r²SCAN with half a core hole predicts that an O atom (neighbours Ga at 1.95 Å (which has 3 O), Ga at 1.96 Å (5 O), In at 2.06 Å (4 O); 2.37 Å from the defect) at an O vacancy (charge 0; the missing O was bonded to 2 In, 1 Ga and 1 Zn; nearest metals Ga at 1.4 Å, In at 2.0 Å, Zn at 2.5 Å, In at 2.7 Å and Zn at 3.2 Å) in amorphous InGaZnO4 (1 eV broadening, energy scale calibrated to ZnO's measured peak) (remark: such values missed their lab check; a learned potential made the glass) has an onset of the O K-edge absorption (where the cross-section reaches 0.25 Mb) of 531.34 eV, a centroid of the O K-edge absorption (over 528 to 548 eV) of 538.84 eV, a peak energy of the O K-edge absorption (1st of 3 peaks) of 534.7 eV, a peak energy of the O K-edge absorption (2nd of 3 peaks) of 537.7 eV and a peak energy of the O K-edge absorption (3rd of 3 peaks) of 540.7 eV.